{"compound": "monoclinic C2H4O2SSe", "space_group": "Pc", "system": "uniaxial [010] strain of -1%", "method": "HSE06+D3", "effective mass of electrons [m0]": 1.09}
{"compound": "Ta3Tl2S6", "space_group": "R32", "method": "DFT (r2SCAN)", "volume per atom [Å^3/atom]": 22}
{"compound": "AlOBr", "space_group": "Pmmn", "method": "rev-vdW-DF2", "calculated band gap Eg [eV]": 4.0}
{"compound": "CdSnO2", "space_group": "Pmn21", "system": "+1.5% uniaxial strain along [010], other dimensions held", "method": "DFT (LDA)", "calculated band gap Eg [eV]": 0.0}
{"compound": "rhombohedral GeBi2Te4", "space_group": "R-3m", "system": "ε_biax = -1% in the (10-10) plane", "method": "vdW-DF-C09", "hole effective mass (harmonic mean over directions) [m0]": 0.048, "E(ε) − E(0) [meV atom⁻¹]": 1.852, "average in-plane stress (tensile positive) [GPa]": -0.813}
{"compound": "cubic TaCo2", "space_group": "Fd-3m", "system": "at 12 gigapascals", "method": "rev-vdW-DF2", "net spin moment [μB/atom]": 0.0}
{"compound": "trigonal TaMoCN", "space_group": "P3m1", "system": "ε_biax = +0.5% in the (0001) plane", "method": "DFT (PBEsol)", "volume per atom [Å^3/atom]": 11}
{"compound": "Cu2ZnSiS4", "space_group": "Pc", "system": "-4.5% biaxial strain in the (001) plane, other dimensions held", "method": "DFT (r2SCAN)", "hole effective mass (harmonic mean over directions) [m0]": 0.881, "E(ε) − E(0) [meV atom⁻¹]": 53.44, "average in-plane stress (tensile positive) [GPa]": -11.48}
{"compound": "tetragonal MnFe2MgN", "space_group": "P4/mmm", "method": "hybrid DFT (HSE06)", "remark": "doubtful: it includes the strain energy of another functional's geometry", "E_form [eV/atom]": 0.2}
{"compound": "tetragonal AuInGeSe4", "space_group": "I-4", "system": "fixed AgInGeSe4 cell", "method": "hybrid DFT (HSE06)", "calculated band gap Eg [eV]": 1.4}
{"compound": "orthorhombic WMoIrCu", "space_group": "Pmm2", "system": "at 10 gigapascals", "method": "DFT (r2SCAN)", "DOS near EF (about ±0.2 eV) [states/eV per atom]": 0.616, "mean magnitude of the group velocity on the Fermi surface [10⁵ m/s]": 4.419}
{"compound": "triclinic C14N2H6SeS", "space_group": "P1", "system": "at 4.5 gigapascals", "method": "rVV10", "remark": "without LO-TO splitting", "highest Γ-point phonon frequency [cm^-1]": 3209}
{"compound": "orthorhombic AgAlS2", "space_group": "Pna21", "system": "uniaxial strain ∥ [001]: +3%, transverse dimensions constant", "method": "DFT (PBEsol)", "remark": "doubtful", "hole effective mass (harmonic mean over directions) [m0]": 0.722}
{"compound": "monoclinic SnCdSSe", "space_group": "P2/m", "method": "HLE17", "E_onset (α = 10 μm⁻¹) [eV]": 1.837, "reflectivity at 589 nm [%]": 43.56, "n at 589 nm": 4.574, "n at 193 nm": 0.950, "extinction coefficient k at 193 nm": 1.632}
{"compound": "Si", "space_group": "Pm-3m", "system": "+2.25% biaxial strain in the (001) plane, other dimensions held", "method": "DFT (PBEsol)", "DOS near EF (about ±0.2 eV) [states/eV per atom]": 0.439, "mean magnitude of the group velocity on the Fermi surface [10⁵ m/s]": 13.04}
{"compound": "cubic MgHfCo2", "space_group": "Fm-3m", "method": "WC", "calculated band gap Eg [eV]": 0.0}
{"compound": "Al5P2BiSb2", "space_group": "R3m", "method": "SevenNet-0 (machine-learned potential)", "elastic tensor component C44 [GPa]": 18.33, "Poisson's ratio from the Hill-averaged bulk and shear moduli": 0.329, "longitudinal sound speed in the polycrystalline material [km/s]": 4.502, "S-wave velocity of the polycrystalline material [km/s]": 2.272, "Debye temperature derived from elastic moduli [K]": 254.4}
{"compound": "cubic ordered Zr0.5Ti0.5Ta6W", "space_group": "Fm-3", "system": "uniaxial [110] strain of +1%", "method": "DFT (r2SCAN)", "volume per atom [Å^3/atom]": 18}
{"compound": "rhombohedral Pt2NiSi3", "space_group": "R3m", "system": "ε_biax = -1% in the (11-20) plane", "method": "DFT (r2SCAN)", "DOS near EF (about ±0.2 eV) [states/eV per atom]": 0.376, "E(ε) − E(0) [meV atom⁻¹]": 1.589, "average in-plane stress (tensile positive) [GPa]": -1.712}
{"compound": "ilmenite NiTiO3", "space_group": "R-3", "system": "uniaxial strain ∥ [0001]: +2%, transverse dimensions constant", "method": "MACE-MPA-0 (machine-learned potential)", "E(ε) − E(0) [meV atom⁻¹]": 3.479, "uniaxial stress (tension positive) [GPa]": 5.329}
{"compound": "triclinic C14H12Cl6Si2", "space_group": "P-1", "system": "at 1 gigapascals", "method": "HSE06+D3", "largest H–ligand distance in the first coordination shell [angstrom]": 1.096, "relative change in volume ΔV/V0 [%]": -7.953}
{"compound": "tetragonal BaTi2SnO6", "space_group": "P4/mmm", "method": "DFT (PBEsol)", "calculated smallest valence-to-conduction band gap at the same k-point [eV]": 1.501}
{"compound": "NiB4", "space_group": "R-3m", "system": "+1.6% biaxial strain in the (0001) plane", "method": "DFT (r2SCAN)", "DOS near EF (about ±0.2 eV) [states/eV per atom]": 0.167, "E(ε) − E(0) [meV atom⁻¹]": 4.886, "average in-plane stress (tensile positive) [GPa]": 6.571}
{"compound": "hexagonal Hf3Ni3Ge2Si", "space_group": "P-62m", "system": "ε_biax = +3.6% in the (10-10) plane", "method": "SevenNet-0 (machine-learned potential)", "E(ε) − E(0) [meV atom⁻¹]": 21.55, "average in-plane stress (tensile positive) [GPa]": 6.357}